Computed values

C28H26Si2 (P-1) | r²SCAN+D3(BJ) (remark: doubtful) | reciprocal of the direction-averaged inverse hole effective mass: 3.251 m_e
La3Cu2Ge4 (C2/m) | MACE-MPA-0 (machine-learned potential) | atomic volume: 22.8 Å³ per atom